Within HSE06 hybrid DFT, Sr₂Pd₄Sn₃As (space group P4̄m2, No. 115) is found to have an electronic density of states near the Fermi level (within about 0.4 eV) of 0.385 states/eV per atom.
A N_C center (next to 6 Nb) in TiNbCAs (space group P3̄m1, No. 164) (1 in every 8 substituted) was studied in r2SCAN+SOC, where its electronic density of states near the Fermi level (within about 0.4 eV) equals 0.290 states/eV per atom.
Within HSE03, N substituting for O in Lu5Sn3O (space group Fmmm) (1 in 4) is found to have an electronic density of states near the Fermi level (within about 0.4 eV) of 0.467 states/eV per atom.
A neutral Vac_Ir center in SrRu₂IrGa₄ (space group R3̄m, No. 166) (32-atom simulation cell) was studied in rev-vdW-DF2, where its electronic density of states near the Fermi level (within about 0.4 eV) equals 0.541 states/eV per atom.
Within HSE06 hybrid DFT, Y₂RhNi₃Ga₄ (space group C222, No. 21) is found to have an electronic density of states near the Fermi level (within about 0.4 eV) of 0.458 states/eV per atom.
Within WC, a Cd_Pt center in L11 PtCu (space group R3̄m, No. 166) (25% Cd doping) is found to have an electronic density of states near the Fermi level (within about 0.4 eV) of 0.498 states/eV per atom.
Within HSE12, an Ag_Cu center in La₃Cu₄Al₄ (space group I4̄2m, No. 121) (1 in every 12 substituted) is found to have an electronic density of states near the Fermi level (within about 0.4 eV) of 0.387 states/eV per atom.
Fe₂CoGaC (space group P2/m, No. 10) was studied in r2SCAN+rVV10, where its electronic density of states near the Fermi level (within about 0.4 eV) equals 0.573 states/eV per atom, its spin polarization P close to the Fermi level equals -40.69 % and its maximum site-projected spin moment equals 2.128 Bohr magnetons.
Within SOGGA, a neutral Vac_S center (site 2 of 2) in Y₈C₃NS₄ (space group R3̄m, No. 166) (32-atom simulation cell) is found to have an electronic density of states near the Fermi level (within about 0.4 eV) of 0.242 states/eV per atom.
A15 Nb₃Ir was studied in LDA (VWN), where its electronic density of states near the Fermi level (within about 0.4 eV) equals 0.789 states/eV per atom.
Within DFT (PBEsol), a neutral Pt_Al center in HfPtAl (space group P31m, No. 157) (27-atom simulation cell) is found to have an electronic density of states near the Fermi level (within about 0.4 eV) of 0.456 states/eV per atom.
Within SG4, a neutral Vac_Ge center (site 3 of 10) in Ge₁₀Si₃C₃ (space group P3m1, No. 156) (48-atom simulation cell) (remark: doubtful: a label or description may not fit the structure that was computed) is found to have an electronic density of states near the Fermi level (within about 0.4 eV) of 0.183 states/eV per atom.